Formula & Symmetry & Functional & Electrons per atom (filled shells, Pd 4d) & Band centre from the Fermi level (filled shells, Pd 4d) [eV] & Electrons per atom (filled shells, Pt 5d) & Band centre from the Fermi level (filled shells, Pt 5d) [eV] & Electrons per atom (filled shells, Cu 3d) & Band centre from the Fermi level (filled shells, Cu 3d) [eV] \\
\hline
CuPdPt$_6$ & P4/mmm & DFT-r2SCAN & 9.3 & -2.76 & 8.9 & -3.37 & 9.7 & -2.20 \\